DFT results

[Boltzmann equation in the hybrid HSE06] AlCrO3 in R-3, temperature: 300 (remark: without scattering by spins): mean lattice thermal conductivity in HSE06 at 300 K = 32.36 W/(m K), lattice thermal conductivity in its worst direction at 300 K by the Boltzmann equation in HSE06 = 31.79 W/(m K), ratio of the best direction's lattice thermal conductivity to the worst's at 300 K by the Boltzmann equation in HSE06 = 1.05